According to r2SCAN with half a core hole, an O atom (of a hydroxyl; neighbours Ga at 2.05 Å (which has 5 O), Zn at 2.15 Å (4 O), In at 2.33 Å (5 O); H at 0.972 Å; 0.97 Å from the defect) at interstitial H (charge +1; as a hydroxyl; nearest metals Ga at 2.4 Å, Zn at 2.6 Å, In at 2.7 Å, Ga at 3.2 Å and Zn at 3.3 Å) in amorphous InGaZnO4 of low density (4.75 g/cm³) (remark: such values missed their lab check; a learned potential made the glass; includes a lasting rearrangement of the glass) has an O K-edge XANES onset shift (same atom, with defect minus without) of 2.39 eV and a defect-induced shift of the same atom's O K-edge absorption centroid of 1.47 eV.

According to r2SCAN with a full core hole, an O atom (neighbours Ga at 1.87 Å (which has 4 O), Ga at 1.92 Å (4 O), In at 2.33 Å (6 O), In at 2.34 Å (5 O); 2.58 Å from the defect) at an O vacancy (charge +2; the missing O was bonded to 2 In and 2 Ga; nearest metals Ga at 2.2 Å, Ga at 2.3 Å, In at 2.3 Å, In at 2.4 Å and Ga at 3.6 Å) in amorphous In-Ga oxide (In:Ga = 3:1) (remark: such values missed their lab check; a learned potential made the glass) has an O K-edge XANES onset shift (same atom, with defect minus without) of -0.25 eV and a defect-induced shift of the same atom's O K-edge absorption centroid of -0.22 eV.

According to r2SCAN with half a core hole, the O atom (of those within 4 Å) whose 1s level changes most at an O vacancy (charge +2) in Ga-Zn-O in the amorphous phase (Ga:Zn at. ratio 2:1) (remark: such values missed their lab check; a learned potential made the glass; some sites include a lasting rearrangement of the glass) has an E$_{onset}$(defect) − E$_{onset}$(defect-free) for the O K edge of the same atom, averaged over 34 sites of 0.01 eV, a chemical shift of the O K absorption edge onset relative to the same atom with no defect (bottom of the range over 34 sites) of -1.29 eV, an edge-onset shift ΔE in the O K-edge absorption spectrum versus the same atom in the defect-free host, highest of 34 sites of 0.71 eV, a 1σ scatter of the energy shift of the O K-edge XAS onset over 34 sites of 0.43 eV, a shift in the O K-edge absorption threshold from that of the same atom with no defect, average of the 14 sites with bonds to 2 gallium and 1 zinc atoms of -0.03 eV and a shift in the O K-edge absorption threshold from that of the same atom with no defect, average of the 3 sites with bonds to 2 gallium and 2 zinc atoms of 0.46 eV.

At the r2SCAN with half a core hole level, an O atom (neighbours Ga at 1.78 Å (which has 4 O), Ga at 1.80 Å (4 O); 3.77 Å from the defect) at an O vacancy (charge 0; the missing O was bonded to 1 In and 2 Ga; nearest metals Ga at 1.4 Å, Ga at 1.5 Å, In at 3.3 Å, In at 3.4 Å and Ga at 3.5 Å) in amorphous In-Ga-Zn oxide (In:Ga:Zn = 1:2:1) (remark: such values missed their lab check; a learned potential made the glass; includes a lasting rearrangement of the glass) shows an O K-edge XANES onset shift (same atom, with defect minus without) of -0.62 eV and a defect-induced shift of the same atom's O K-edge absorption centroid of -0.05 eV.

At the r2SCAN with a full core hole level, an O atom (neighbours Ga at 1.86 Å (which has 4 O), Zn at 2.01 Å (4 O), Zn at 2.01 Å (4 O), Zn at 2.18 Å (4 O); 2.73 Å from the defect) at an O vacancy (charge +2; the missing O was bonded to 4 Zn; nearest metals Zn at 2.1 Å, Zn at 2.4 Å, Zn at 2.5 Å, Zn at 2.9 Å and Ga at 3.0 Å) in Ga-Zn-O in the amorphous phase (Ga:Zn at. ratio 1:2) (remark: such values missed their lab check; a learned potential made the glass; includes a lasting rearrangement of the glass) shows an O K-edge XANES onset shift (same atom, with defect minus without) of -0.55 eV and a defect-induced shift of the same atom's O K-edge absorption centroid of -0.04 eV.

At the r2SCAN with a full core hole level, an O atom (of a hydroxyl; neighbours Ga at 1.93 Å (which has 4 O), Zn at 2.05 Å (4 O), In at 2.24 Å (6 O); H at 0.980 Å; 0.98 Å from the defect) at interstitial H (charge +1; as a hydroxyl; nearest metals Ga at 2.4 Å, Zn at 2.6 Å, In at 2.7 Å, Ga at 2.8 Å and In at 2.9 Å) in amorphous indium gallium zinc oxide with an atomic ratio of In:Ga:Zn = 2:2:1 (remark: such values missed their lab check; a learned potential made the glass) shows an O K-edge XANES onset shift (same atom, with defect minus without) of 2.50 eV and a defect-induced shift of the same atom's O K-edge absorption centroid of 0.94 eV.

According to r2SCAN with half a core hole, the O atom (of those within 4 Å) whose 1s level changes most at an O vacancy (charge 0) in amorphous indium gallium zinc oxide with an atomic ratio of In:Ga:Zn = 1:1:2 (remark: such values missed their lab check; a learned potential made the glass; some sites may ionize in a larger cell; some sites aren't minima in HSE06; some sites include a lasting rearrangement of the glass) has an average defect-induced shift in the absorption onset of the O K edge, same atom with and without the defect, for the 3 absorbing sites bonded to 1 In, 1 Ga and 1 Zn of -0.08 eV, an average defect-induced shift in the absorption onset of the O K edge, same atom with and without the defect, for the 7 absorbing sites bonded to 1 In, 1 Ga and 2 Zn of -0.16 eV, a shift in the O K-edge absorption threshold from that of the same atom with no defect, average of the 3 sites with bonds to 1 indium and 3 zinc atoms of -0.20 eV, a ⟨ΔE$_{centroid}$⟩ (O K-edge XAS, same atom with defect minus without, mean over 32 sites) of -0.07 eV, a change in centroid energy of an atom's O K-edge absorption on introducing the defect, lowest of 32 sites of -0.48 eV and a defect-induced shift of the O K-edge XAS centroid for the same atom (highest of 32 sites) of 0.66 eV.

At the r2SCAN with a full core hole level, an O atom (of a hydroxyl; neighbours Ga at 1.89 Å (which has 4 O), In at 2.22 Å (6 O); H at 0.966 Å; 0.97 Å from the defect) at interstitial H (charge +1; as a hydroxyl; nearest metals Ga at 2.5 Å, In at 2.7 Å, In at 3.0 Å, In at 3.3 Å and Zn at 3.5 Å) in amorphous In-Ga-Zn oxide (In:Ga:Zn = 2:1:1) (remark: such values missed their lab check; a learned potential made the glass) shows an O K-edge XANES onset shift (same atom, with defect minus without) of 2.08 eV and a defect-induced shift of the same atom's O K-edge absorption centroid of 1.07 eV.

At the LAK with a full core hole on r2SCAN geometries level, an O atom (neighbours Zn at 2.02 Å (which has 4 O), Zn at 2.04 Å (4 O), In at 2.12 Å (5 O), Zn at 2.21 Å (5 O); 2.69 Å from the defect) at an O vacancy (charge +2; the missing O was bonded to 2 In and 1 Zn; nearest metals Zn at 2.1 Å, In at 2.2 Å, In at 2.3 Å, In at 3.3 Å and Zn at 3.5 Å) in amorphous In-Ga-Zn oxide (In:Ga:Zn = 2:1:3) (remark: such values missed their lab check; a learned potential made the glass) shows an O K-edge XANES onset shift (same atom, with defect minus without) of -0.63 eV and a defect-induced shift of the same atom's O K-edge absorption centroid of 0.55 eV.

At the r2SCAN with a full core hole level, an O atom (neighbours Ga at 1.90 Å (which has 4 O), Zn at 2.10 Å (4 O), In at 2.22 Å (5 O), In at 2.26 Å (6 O); 2.76 Å from the defect) at an O vacancy (charge +2; the missing O was bonded to 2 In, 1 Ga and 1 Zn; nearest metals Zn at 2.2 Å, In at 2.3 Å, In at 2.3 Å, Ga at 2.9 Å and Ga at 3.2 Å) in amorphous indium gallium zinc oxide with an atomic ratio of In:Ga:Zn = 1:3:2 (remark: such values missed their lab check; a learned potential made the glass) shows an O K-edge XANES onset shift (same atom, with defect minus without) of -0.61 eV and a defect-induced shift of the same atom's O K-edge absorption centroid of -0.12 eV.

At the r2SCAN with a full core hole level, an O atom (neighbours Zn at 2.02 Å (which has 4 O), Zn at 2.06 Å (4 O), Zn at 2.09 Å (4 O), In at 2.12 Å (5 O); 2.34 Å from the defect) at an O vacancy (charge +2; the missing O was bonded to 3 In and 2 Zn; nearest metals Zn at 2.2 Å, In at 2.4 Å, In at 2.4 Å, Zn at 2.4 Å and In at 2.6 Å) in In-Zn-O in the amorphous phase (In:Zn at. ratio 1:2) (remark: such values missed their lab check; a learned potential made the glass) shows an O K-edge XANES onset shift (same atom, with defect minus without) of 0.34 eV and a defect-induced shift of the same atom's O K-edge absorption centroid of -0.25 eV.

At the r2SCAN with a full core hole level, an O atom (neighbours Ga at 1.82 Å (which has 4 O), Ga at 1.84 Å (4 O), In at 2.24 Å (6 O); 1.98 Å from the defect) at an O vacancy (charge +2; the missing O was bonded to 1 In and 2 Ga; nearest metals Ga at 2.2 Å, Ga at 2.3 Å, In at 2.5 Å, Ga at 2.8 Å and Ga at 3.6 Å) in In-Ga-O in the amorphous phase (In:Ga at. ratio 1:1) (remark: such values missed their lab check; a learned potential made the glass) shows an O K-edge XANES onset shift (same atom, with defect minus without) of 0.03 eV and a defect-induced shift of the same atom's O K-edge absorption centroid of -0.29 eV.

According to LAK with a full core hole on r2SCAN geometries, an O atom (of a hydroxyl; neighbours In at 2.13 Å (which has 6 O), In at 2.24 Å (6 O); H at 0.975 Å; 0.98 Å from the defect) at interstitial H (charge +1; as a hydroxyl; nearest metals In at 2.6 Å, In at 2.6 Å, In at 2.8 Å, Zn at 2.9 Å and Zn at 3.1 Å) in In-Zn-O in the amorphous phase (In:Zn at. ratio 1:1) (remark: such values missed their lab check; a learned potential made the glass) has an O K-edge XANES onset shift (same atom, with defect minus without) of 1.92 eV and a defect-induced shift of the same atom's O K-edge absorption centroid of 0.74 eV.

According to r2SCAN with half a core hole, an O atom (neighbours Ga at 1.90 Å (which has 4 O), Zn at 1.97 Å (4 O), Zn at 2.03 Å (3 O), In at 2.17 Å (5 O); 2.61 Å from the defect) at an O vacancy (charge 0; the missing O was bonded to 1 Ga and 3 Zn; nearest metals Ga at 1.6 Å, Zn at 1.7 Å, Zn at 1.8 Å, Zn at 2.7 Å and Zn at 3.0 Å) in amorphous indium gallium zinc oxide with an atomic ratio of In:Ga:Zn = 1:3:6 (remark: such values missed their lab check; a learned potential made the glass) has an O K-edge XANES onset shift (same atom, with defect minus without) of -0.20 eV and a defect-induced shift of the same atom's O K-edge absorption centroid of -0.11 eV.

According to r2SCAN with a full core hole, an O atom (neighbours Ga at 1.86 Å (which has 4 O), Zn at 1.92 Å (4 O), In at 2.15 Å (5 O); 2.91 Å from the defect) at an O vacancy (charge 0; the missing O was bonded to 3 In; nearest metals In at 1.7 Å, In at 2.0 Å, In at 2.3 Å, Ga at 3.0 Å and Ga at 3.5 Å) in amorphous indium gallium zinc oxide with an atomic ratio of In:Ga:Zn = 3:2:1 (remark: such values missed their lab check; a learned potential made the glass) has an O K-edge XANES onset shift (same atom, with defect minus without) of -0.50 eV and a defect-induced shift of the same atom's O K-edge absorption centroid of 0.11 eV.

At the r2SCAN with half a core hole level, an O atom (neighbours Ga at 1.88 Å (which has 5 O), In at 2.16 Å (5 O), In at 2.20 Å (5 O), Ga at 2.20 Å (5 O); 1.39 Å from the defect) at an O vacancy (charge 0; the missing O was bonded to 2 In and 2 Ga; nearest metals In at 1.8 Å, Ga at 2.1 Å, Ga at 2.1 Å, In at 2.6 Å and Ga at 3.3 Å) in In-Ga-O in the amorphous phase (In:Ga at. ratio 1:2) (remark: such values missed their lab check; a learned potential made the glass) shows an O K-edge XANES onset shift (same atom, with defect minus without) of 0.63 eV and a defect-induced shift of the same atom's O K-edge absorption centroid of -0.35 eV.